Crystal, Space group, Case, Functional, Result
NaICl3, C2/m, -, r2SCAN+rVV10, effective electron mass at 15° to the [10−1] direction 0.66 m₀; electron mass parallel to the b-axis 1.8 m₀; effective electron mass at 23° to the [101] direction 39 m₀
VCr4Mn5, P4/mmm, -, DFT-r2SCAN, "ε″ (interband, 3 eV) 16; ε″ (interband, 5 eV) 10"
LaYRu, P-62m, -, DFT-r2SCAN, 4d-projected electron count per Ru site in the occupied bands 7.5; band center ε_4d − EF of occupied Ru states -1.83 eV
La11Ru3C18, R-3, 99Ru Mössbauer resonance, DFT-r2SCAN, isomer shift (IS) at the Ru site relative to Ru metal 0.06 mm/s; Ru quadrupole coupling constant 1.14 mm/s; EFG Vzz (Ru) 14.7 ×10²¹ V/m²; quadrupole asymmetry parameter for ruthenium 0.26
Sr3Ag3In, C2/m, -, DFT-r2SCAN, first-neighbor distance r(Ag–In) 2.79 angstrom; smallest silver–silver separation d_min 2.84 angstrom; first-neighbor distance r(Sr–Ag) 3.32 angstrom
YMn9Si2, I41/amd, -, DFT-r2SCAN, resistivity–mean free path product along the worst axis 33.6 ×10⁻¹⁶ Ω m²; spin polarisation of the current 10 %
Au2SbP2, C2/m, -, DFT-r2SCAN, elastic constant C11 196 GPa; elastic constant C12 46.0 GPa; elastic constant C13 45.8 GPa; elastic constant C22 124 GPa; elastic constant C23 75.6 GPa; elastic constant C33 105 GPa
K3Cu3P2, R-3m, -, DFT-r2SCAN, formation energy relative to the convex hull 0.0 meV atom⁻¹; atomization energy per atom 3.04 eV per atom; mass density 3.32 g cm⁻³
CsNiAsF6, C2, -, r2SCAN+U, VBM offset between the two spin channels 0.14 eV; absolute difference between majority- and minority-spin CBM energies 0.84 eV
HfZr3Ni2, Fmm2, -, DFT-r2SCAN, average QTAIM charge of Hf 0.63 e; average QTAIM charge of Zr 0.78 e; average QTAIM charge of Ni -1.49 e
HfTiZnIn, P4mm, -, DFT-r2SCAN, 5d-projected local density of states at the Fermi level per eV per hafnium atom 0.89; 3d-projected local density of states at the Fermi level per eV per titanium atom 0.70; 3d-projected local density of states at the Fermi level per eV per zinc atom 0.016; 5s-projected local density of states at the Fermi level per eV per indium atom 0.012; 5p-projected local density of states at the Fermi level per eV per indium atom 0.13
Zr2SnSb3, P-4m2, -, DFT-r2SCAN, average QTAIM charge of Zr 1.45 e; average QTAIM charge of Sn -0.32 e; average QTAIM charge of Sb -0.86 e
Hf2TiN, Immm, -, DFT-r2SCAN, R at λ = 450 nm 46 %; R at λ = 550 nm 54 %; R at λ = 633 nm 55 %; R at λ = 650 nm 54 %
Nb5VRh2, P-4m2, -, DFT-r2SCAN, magnetization 0.045 T; spin polarization P at the Fermi energy 7 %
Mg3Pd2Zn4, C2/m, -, DFT-r2SCAN, perceptual lightness L* 87; CIELAB red-green coordinate a* -1; CIE 1976 b* coordinate 7; CIELAB chroma C* 7
ScHfZn4, F-43m, -, DFT-r2SCAN, average volume of scandium atoms by Bader partitioning 12.0 Å3; average volume of hafnium atoms by Bader partitioning 18.2 Å3; average volume of zinc atoms by Bader partitioning 16.9 Å3
Ti5Rh6Sn, Immm, -, DFT-r2SCAN, DOS at EF with SOC 0.50 per eV per atom
LiNiBr4, P21/c, -, r2SCAN+U+rVV10, cell volume per atom 23.4 Å³ per atom
ScZrPt4Ga2, P-6m2, -, DFT-r2SCAN, 3d-projected local density of states at the Fermi level per eV per scandium atom 0.61; 4d-projected local density of states at the Fermi level per eV per zirconium atom 0.74; 5d-projected local density of states at the Fermi level per eV per platinum atom 0.19; 4s-projected local density of states at the Fermi level per eV per gallium atom 0.034; 4p-projected local density of states at the Fermi level per eV per gallium atom 0.61
Ti5MoFe4, P4/mmm, -, DFT-r2SCAN, bulk modulus B0 199 GPa
FeCoPt, I4mm, -, DFT-r2SCAN, DOS at EF with SOC 0.53 per eV per atom; cohesive energy with SOC 4.99 eV per atom
Y2Pd4AlSn, P-3m1, -, DFT-r2SCAN, R at λ = 450 nm 34 %; R at λ = 550 nm 34 %; R at λ = 633 nm 67 %; R at λ = 650 nm 69 %
CsKPdBr4, Pmmm, -, r2SCAN+rVV10, me* (DOS) 1.6 m₀; conduction band effective density of states Nc at 300 K 5e+19 per cm³; energy difference between the first and second conduction bands 3.91 eV; mh* 4.7 m₀; mdh* 4.7 m₀; NV (300 K) 2.6e+20 per cm³
Nd3Tb(PO4)4, Cm, -, DFT-r2SCAN, cell volume per atom 12.9 Å³ per atom